Computed values

* GeCl₃ (space group R-3): DD-RSH-CAM computed smallest direct gap 7.068 eV
* MgZn₅S₄Se₂ (space group P3m1), at 3 GPa: DD-r²SCANH computed smallest direct gap 3.367 eV
* rock-salt MgS (space group Fm-3m): HISS computed smallest direct gap 5.629 eV
* Ba2AgLiTe2F2 (space group P-4m2), +2.25% shear strain between [001] and [100]: HSE06 computed smallest direct gap 2.927 eV, median energy of the optical transitions 5.828 eV, energy relative to the unstrained cell 1.060 meV/atom, shear stress 0.598 GPa
* CsInSe₃ (cesium indium selenide) (space group Cc), on the lattice of CsAlSe3: N12-SX computed smallest direct gap 2.717 eV
* InGa₃Sb₃As (space group R3m), -1% uniaxial strain along [11-20]: HSE06 computed smallest direct gap 0.526 eV
* NaBaPbNbO₆ (space group F-43m): HSE06 computed smallest direct gap 3.211 eV
* Ba3ZrHf2O9 (space group P4/mmm), at 3 GPa: r²SCAN computed smallest direct gap 4.103 eV